Simulation summary

| formula | case | theory | remark | impurity segregation energy from the most stable site in the molybdenum bulk (negative if the impurity is bound) [eV] |
|---|---|---|---|---|
| interstitially dissolved C at the 61.9° Σ17 asymmetric boundary between (1 5̄ 5) and (7̄ 1̄ 1) grain faces in bcc Mo | site ranked 34 of 64 by stability with a machine-learned interatomic potential (1 = most stable), 0.71 solute atoms/nm² | RPBE | not checked against measurements; may depend on the cell's size | -0.65 |